Simulation summary

cubic ammonium chloride in P-43m / r2SCAN+rVV10 / ρ 1.62 g/cm³ / decomposition energy ΔE_d (compound minus competing phases) -92 meV/atom / cohesion energy 3.28 eV per atom; vs measured: NH4Cl (cubic, Pm-3m): density = 1.53 g/cm³ (290 K); NH4Cl (solid, Pm-3m): cohesive energy = 1779.4 kJ/mol (298 K)
tetragonal Rb2TeI6 in P4/mnc / r2SCAN+rVV10 / ρ 4.59 g/cm³ / decomposition energy ΔE_d (compound minus competing phases) -54 meV/atom / cohesion energy 2.32 eV per atom
monoclinic LiFeSi2O6 in Cc / r2SCAN+U / ρ 1.38 g/cm³ / decomposition energy ΔE_d (compound minus competing phases) 118 meV/atom
monoclinic Cs4PdSn4 in C2/c / r²SCAN / ρ 4.83 g/cm³ / decomposition energy ΔE_d (compound minus competing phases) -5 meV/atom / cohesion energy 2.64 eV per atom
orthorhombic NiPtZn2 in Pbcm, spin-restricted / r2SCAN+rVV10 / ρ 12.28 g/cm³ / cohesion energy 3.92 eV per atom / density of states at the Fermi energy 0.444 per eV per atom
AuS2I in C2/m / r2SCAN+D4 / ρ 6.31 g/cm³ / decomposition energy ΔE_d (compound minus competing phases) 66 meV/atom
monoclinic Nb3SeI6 in Cm / r2SCAN+rVV10 / ρ 5.98 g/cm³ / cohesion energy 3.86 eV per atom
orthorhombic SmRhIn2 in Cmcm / PBE / ρ 8.86 g/cm³ / decomposition energy ΔE_d (compound minus competing phases) -7 meV/atom / density of states at the Fermi energy 0.60 per eV per atom